## 1,3-cyclohexadiene adsorbed on Ru(0001), 1.59 nm² cell, chd: 1,3-cyclohexadiene
rev-vdW-DF2 results
remark: not checked against measurements
mean adsorption energy per adsorbate at 0.6 per nm² (negative values mean binding): -2.52 eV
mean adsorption energy per adsorbate at 1.3 per nm² (negative values mean binding): -2.37 eV
mean adsorption energy per adsorbate at 1.9 per nm² (negative values mean binding): -2.27 eV
mean adsorption energy per adsorbate at 2.5 per nm² (negative values mean binding): -2.22 eV
mean adsorption energy per adsorbate at 4.4 per nm² (negative values mean binding): -1.00 eV

## an adlayer of AlCl on Mo(321), 1.11 nm² cell
RPBE//rev-vdW-DF2 results
remark: not checked against measurements
mean adsorption energy per adsorbate at 0.9 per nm² (negative values mean binding): -3.00 eV
mean adsorption energy per adsorbate at 1.8 per nm² (negative values mean binding): -2.99 eV
mean adsorption energy per adsorbate at 2.7 per nm² (negative values mean binding): -2.99 eV
mean adsorption energy per adsorbate at 3.6 per nm² (negative values mean binding): -2.97 eV
mean adsorption energy per adsorbate at 5.4 per nm² (negative values mean binding): -2.73 eV

## (112) facet of tetragonal MoSi2, Si-terminated, with adsorbed C6H6, slab area 1.24 × 10⁻¹⁴ cm² per cell
rev-vdW-DF2 results
remark: not checked against measurements; the surface itself rearranges; a forced packing, past saturation
mean adsorption energy per adsorbate at 3.2 per nm² (negative values mean binding): 0.83 eV

## NO-covered Rh(111), slab area 1.01 × 10⁻¹⁴ cm² per cell
rev-vdW-DF2 results
mean adsorption energy per adsorbate at 12.9 per nm² (negative values mean binding): -2.25 eV
mean adsorption energy per adsorbate at 15.9 per nm² (negative values mean binding): -1.89 eV